DFT results

Hg₂In₂S (R-3m) by r²SCAN+rVV10 => E_f -0.27 eV per atom
perovskite F₃KMg (Pm-3m) by DFT-HSE06 => calculated Eg^dir 9.91 eV
AlNZr₃ (Cmcm) by r²SCAN+rVV10 => E_f -1.12 eV per atom
Hf₅N₈Sc₃ (R-3m) by DFT-r2SCAN => E_f -2.08 eV per atom
Al₂Se₂SrTe₂ (Cccm) by r²SCAN+rVV10 => bulk modulus B0 31 GPa
Mg2CdO3 (P-3m1) by DFT-HSE06 => HSE06 Fermi surface complexity factor for electrons 1, smallest principal electron effective mass (HSE06) 0.31 m0, effective mass m* of electrons along the axis of largest mass from the HSE06 hybrid functional 0.35 m0, assured electron complexity factor (HSE06) 1, assured HSE06 electron DOS effective mass 0.33 m0, minimum vertical separation between the two lowest conduction bands near the CBM (HSE06, up to 5 eV) 3.86 eV
Al₃₁HfO₄₈ (R3) by DFT-r2SCAN => volumetric mass density 4.29 g/cm³, energy relative to competing phases 49 meV/atom, cohesive energy per atom 6.44 eV per atom
Ca6Pd5 (C2/m) by DFT-r2SCAN => volumetric mass density 4.71 g/cm³, energy relative to competing phases 23 meV/atom, cohesive energy per atom 3.62 eV per atom, density of states at the Fermi level 0.39 per eV per atom
N₂S₄ (P4₂nm) by derived from HSE06, and from the study of self-trapping (r²SCAN+rVV10, with the carrier's self-interaction removed), with any spin-orbit correction => calculated conduction band minimum relative to the small hole polaron level, with any spin-orbit correction to Eg 1.67 eV
hexagonal C40 Si₂Ti, (10-11) slab by DFT-PBEsol => surface energy per unit area 1.88 J m⁻²
MoReV₂ (Fm-3m), (211) slab by DFT-r2SCAN => workfunction 4.12 eV
Au₄Cr (I4/m), (110) slab by DFT-r2SCAN => surface energy per unit area 1.23 J m⁻²
Ge₂Pt₅ (C2/c) by DFT-PBEsol => magnetization M 0.00 μB per atom
Sc3PtGe3 (C2/m) by DFT-r2SCAN => volume per atom 18.5 A^3/atom
ordered BeSn₀.₀₆₂₅Ge₀.₉₃₇₅As₂ (P-4) by r²SCANh => magnetization M 0.00 μB per atom
Cd4BeSe5 (I-4) by the study of doping limits (r²SCAN+rVV10, against HSE06's band edges) => n-type dopability limit below the conduction-band minimum (CBM) -0.49 eV, p-type Fermi level limit above Ev -0.29 eV